an O vacancy near the interface of HfO2 on Si(001), 1.0 Å into the amorphous HfO2 from interface 2, the lower (001) face of Si against HfO2, total charge 0, reaction: the O vacancy + H2 → 2 H on its cations / HISS (remark: one path at one site in one model; the H2 is bound to the site; may include a change elsewhere in the stack; not checked against measurements) / forward barrier height: 0.11 eV / reverse barrier: 1.51 eV / total-energy change from initial to final state: -1.40 eV